Simulation summary

Calculations on a Tc atom occupying a Ga lattice site in monoclinic Ga$_{2}$O$_{3}$ (Ga site with 6 O ligands, mean bond length 2.00 Å, net spin moment 2 μB when the charge is +2 and 3 μB when it is +1) with DD-r2SCAN (remark: the host also self-traps holes; such barriers missed their lab check, and real ones can be far lower) yield an Eb (Marcus), hole capture, q = +1 of 0.01 eV.
Calculations on Au on Si's site in diamond cubic Si (Fd-3m) (net spin 2 μB at charge +1 and 1 μB at charge 0) with HSE06 hybrid DFT (remark: the spin is unsure; such barriers missed their lab check, and real ones can be far lower) yield an electron capture barrier from Marcus theory (initial charge state +1) of 1.32 eV and an Eb (Marcus), hole capture, q = 0 of 0.04 eV.
Calculations on Pb_Hf in monoclinic HfO₂ (net spin 0 μB at charge 0 and 1 μB at charge -1) with HISS (remark: one charge is never the lowest (negative U); such barriers missed their lab check, and real ones can be far lower) yield an electron capture barrier from Marcus theory (initial charge state 0) of 0.29 eV.
With HSE06 hybrid DFT, we obtain for Mn_Si in 4H-SiC (on the hexagonal site of Si, net spin 2 μB at charge +1 and 3 μB at charge 0) (remark: such barriers missed their lab check, and real ones can be far lower) an electron capture barrier from Marcus theory (initial charge state +1) of 1.97 eV, a classical hole trapping barrier from configuration-coordinate potential energy curves, defect charge 0 before capture of 0.44 eV and an Eb (Marcus), hole capture, q = 0 of 0.29 eV.
Calculations on Oᵢ in c-In₂O₃ (net spin 1 μB at charge +1 and 0 μB at charge 0) with HSE06 hybrid DFT (remark: from an extrapolated curve; such barriers missed their lab check, and real ones can be far lower) yield an electron capture barrier from Marcus theory (initial charge state +1) of 0.01 eV.
With HISS, we obtain for Be_Si in alpha-quartz SiO₂ (No. 154) (net spin 1 μB at charge +1 and 0 μB at charge 0) (remark: the same atoms are lower as another defect; the spin is unsure; the carrier changes its orbital on the way; such barriers missed their lab check, and real ones can be far lower) an Eb (Marcus), hole capture, q = 0 of 0.02 eV.
Calculations on v_O in Hf1 O4 Zr1 (No. 7) (on the O site with 2 Hf + 2 Zr neighbours at a mean 2.19 Å, net spin 1 μB at charge -1 and 0 μB at charge -2) with r2SCAN meta-GGA (remark: one charge would lose its carrier to a band; from an extrapolated curve; such barriers missed their lab check, and real ones can be far lower) yield an electron capture barrier from Marcus theory (initial charge state -1) of 0.16 eV.
Calculations on N_Si in β-Si₃N₄ (No. 176) (net spin 1 μB at charge +2 and 0 μB at charge +1) with HSE06 hybrid DFT (remark: a lower electronic state was found; one vibration describes it poorly; from an extrapolated curve; such barriers missed their lab check, and real ones can be far lower) yield an Eb (Marcus), hole capture, q = +1 of 0.27 eV.
With HISS, we obtain for v_La in A-type La₂O₃ (net spin 1 μB at charge 0 and 0 μB at charge -1, in a metastable form at charge -1) (remark: the same atoms are lower as another defect; the host also self-traps holes; such barriers missed their lab check, and real ones can be far lower) an Eb (Marcus), hole capture, q = -1 of 0.00 eV.
With HISS, we obtain for Hg_Al in 2H-AlN (net spin 1 μB at charge 0 and 0 μB at charge -1) (remark: such barriers missed their lab check, and real ones can be far lower) an Eb (Marcus), hole capture, q = -1 of 0.30 eV.
Calculations on v_Si in hafnon (HfSiO₄) (net spin 2 μB at charge -2 and 1 μB at charge -3) with HISS (remark: one charge is never the lowest (negative U); the spin is unsure; such barriers missed their lab check, and real ones can be far lower) yield an electron capture barrier from Marcus theory (initial charge state -2) of 1.26 eV and an Eb (Marcus), hole capture, q = -3 of 0.43 eV.
With HISS, we obtain for Ru_C in C (No. 227) (net spin 1 μB at charge +1 and 0 μB at charge 0) (remark: such barriers missed their lab check, and real ones can be far lower) an Eb (Marcus), hole capture, q = 0 of 0.66 eV.
Calculations on Au_Ge in diamond-cubic Ge (net spin 1 μB at charge 0 and 0 μB at charge -1) with HSE06 hybrid DFT (remark: the spin is unsure; other motions may carry the capture; such barriers missed their lab check, and real ones can be far lower) yield an Eb (Marcus), hole capture, q = -1 of 0.11 eV.
With HISS, we obtain for S_O in baddeleyite (ZrO₂) (on the O site with 3 Zr neighbours at a mean 2.09 Å, net spin 1 μB at charge +1 and 0 μB at charge 0) (remark: it has rearranged away from the named sites; one charge is never the lowest (negative U); such barriers missed their lab check, and real ones can be far lower) an electron capture barrier from Marcus theory (initial charge state +1) of 1.36 eV.
Calculations on Mo on Ga's site in wurtzite GaN (P63mc) (net spin 0 μB at charge +3 and 1 μB at charge +2) with r2SCAN meta-GGA (remark: such barriers missed their lab check, and real ones can be far lower) yield an electron capture barrier from Marcus theory (initial charge state +3) of 0.82 eV, a classical hole trapping barrier from configuration-coordinate potential energy curves, defect charge +2 before capture of 0.00 eV and an Eb (Marcus), hole capture, q = +2 of 0.00 eV.